According to N12, the (0001) face of rhombohedral Mo<sub>2</sub>Ti<sub>3</sub> in R-3m (18.3 Å film) has a density of electronic states g(E) within roughly 0.2 eV on either side of the Fermi level of 1.332 states/eV per atom. At the hybrid DFT (HSE06) level, the (101) face of tetragonal Ag<sub>4</sub>Ca<sub>5</sub>Pd in P4/mmm (3.5 Å film) shows a density of electronic states g(E) within roughly 0.2 eV on either side of the Fermi level of 0.628 states/eV per atom. According to optB88-vdW, the (100) face of tetragonal CaCoIrSi<sub>2</sub> in I-4m2 (4.0 Å film) has a density of electronic states g(E) within roughly 0.2 eV on either side of the Fermi level of 0.884 states/eV per atom, a degree of spin polarisation around E<sub>F</sub> of -28.48 % and a maximum atom-resolved spin moment of 0.367 μ_B. According to HISS, the (10-10) surface of In3Se in R-3m (4.5 Å film) has a density of electronic states g(E) within roughly 0.2 eV on either side of the Fermi level of 0.216 states/eV per atom.